First-principles data

We ran RPBE//rev-vdW-DF2 on NO adsorbed on Ru(0001) (slab area 1.02 × 10⁻¹⁴ cm² per cell) and found that its E_ads per adsorbate at 15.7 nm⁻² (average, negative = bound) is -1.47 eV.
We ran r2SCAN+rVV10//rev-vdW-DF2 on the NO* adlayer on C49-TiSi2(021) (Si termination, a < c < b) (slab area 1.36 × 10⁻¹⁴ cm² per cell) (remark: not checked against measurements; the surface itself rearranges; at best metastable in rev-vdW-DF2) and found that its E_ads per adsorbate at 0.7 nm⁻² (average, negative = bound) is -2.70 eV, its E_ads per adsorbate at 7.4 nm⁻² (average, negative = bound) is -2.40 eV and its E_ads per adsorbate at 8.8 nm⁻² (average, negative = bound) is -2.30 eV.
When an adlayer of tmeda on Si-terminated CoSi2(111) (1.49 nm² cell, tmeda: tetramethylethylenediamine) is calculated with r2SCAN+rVV10//rev-vdW-DF2 (remark: not checked against measurements; lies above a mixture of thinner and denser layers in rev-vdW-DF2), the E_ads per adsorbate at 2.0 nm⁻² (average, negative = bound) is -1.43 eV.
When AlCl adsorbed on Mo(111) (slab area 1.2 × 10⁻¹⁴ cm² per cell) is calculated with r2SCAN+rVV10//rev-vdW-DF2 (remark: not checked against measurements), the E_ads per adsorbate at 2.5 nm⁻² (average, negative = bound) is -4.19 eV, the E_ads per adsorbate at 3.3 nm⁻² (average, negative = bound) is -4.20 eV, the E_ads per adsorbate at 4.2 nm⁻² (average, negative = bound) is -4.15 eV, the E_ads per adsorbate at 5.0 nm⁻² (average, negative = bound) is -4.07 eV, the E_ads per adsorbate at 5.8 nm⁻² (average, negative = bound) is -4.01 eV and the E_ads per adsorbate at 7.5 nm⁻² (average, negative = bound) is -3.82 eV.
When an adlayer of AlCl on Al/Ni-terminated NiAl(110) (0.94 nm² cell) is calculated with r2SCAN+rVV10//rev-vdW-DF2 (remark: not checked against measurements), the E_ads per adsorbate at 1.1 nm⁻² (average, negative = bound) is -2.87 eV, the E_ads per adsorbate at 6.4 nm⁻² (average, negative = bound) is -2.98 eV, the E_ads per adsorbate at 7.5 nm⁻² (average, negative = bound) is -2.98 eV, the E_ads per adsorbate at 8.5 nm⁻² (average, negative = bound) is -2.93 eV, the E_ads per adsorbate at 9.6 nm⁻² (average, negative = bound) is -2.81 eV and the E_ads per adsorbate at 10.7 nm⁻² (average, negative = bound) is -2.57 eV.
When an adlayer of AlCl on W(110) (1.14 nm² cell) is calculated with r2SCAN+rVV10//rev-vdW-DF2 (remark: not checked against measurements; lies above a mixture of thinner and denser layers in rev-vdW-DF2), the E_ads per adsorbate at 3.5 nm⁻² (average, negative = bound) is -3.56 eV, the E_ads per adsorbate at 5.3 nm⁻² (average, negative = bound) is -3.60 eV and the E_ads per adsorbate at 11.4 nm⁻² (average, negative = bound) is -3.33 eV.
We ran RPBE//rev-vdW-DF2 on an adlayer of CH2CHCHCH2 on Rh(211) (1.07 nm² cell) and found that its E_ads per adsorbate at 0.9 nm⁻² (average, negative = bound) is -1.73 eV, its E_ads per adsorbate at 1.9 nm⁻² (average, negative = bound) is -1.71 eV, its E_ads per adsorbate at 2.8 nm⁻² (average, negative = bound) is -1.15 eV and its E_ads per adsorbate at 3.7 nm⁻² (average, negative = bound) is -0.67 eV.
When a cod adlayer on Ir(211) (1.09 nm² cell, cod: 1,5-cyclooctadiene) is calculated with r2SCAN+rVV10//rev-vdW-DF2 (remark: not checked against measurements; a forced packing, past saturation), the E_ads per adsorbate at 3.7 nm⁻² (average, negative = bound) is -1.88 eV.
When NO-covered Si-terminated tetragonal MoSi2(112) (slab area 1.24 × 10⁻¹⁴ cm² per cell) is calculated with r2SCAN+rVV10//rev-vdW-DF2 (remark: not checked against measurements; the surface itself rearranges; at best metastable in rev-vdW-DF2), the E_ads per adsorbate at 6.5 nm⁻² (average, negative = bound) is -2.67 eV.